Calculated properties

Formula & Symmetry & Theory & off-diagonal share of the lattice thermal conductivity at 600 K in an HSE06 BTE calculation [%] & HSE06 Boltzmann-transport lattice thermal conductivity anisotropy (highest/lowest direction) at 600 K & min. principal κ_L (600 K, BTE, HSE06) [W/(m K)] & Phonon ⟨Γ/ω⟩ at 600 K (HSE06, BTE) [%] & HSE06 lattice thermal conductivity κ_lat at 600 K, averaged over x, y and z [W/(m K)] \\
\hline
β-aluminum titanate & Cmcm, No. 63 & Boltzmann equation in the hybrid HSE06 & 22.96 & 1.24 & 5.06 & 6.20 & 5.8 \\
MgGaAlO4 & P4122 & Boltzmann equation in the hybrid HSE06 & 8.49 & 1.03 & 15.99 & 1.69 & 16.17 \\